| compound | system | functional | TiO center-of-mass kinetic energy along the surface normal at 92.98 fs [eV] | TiO center-of-mass kinetic energy along the surface normal at 124.52 fs [eV] |
|---|---|---|---|---|
| O-modified TiN(100) (N → 2 O, 5.6 per nm²), initially bare | recoil ejection of TiO from the surface, kick along the outward normal to the group TiO as a whole with ligands that it shared with its neighbours, which has 1 Ti-N, 3 Ti-O and 1 O-Ti bonds to the surface and whose Ti is outermost, 0.71 nm² cell at 0 K, one trajectory after a recoil of 13.4 eV | r²SCAN molecular dynamics | 1.20 | 0.54 |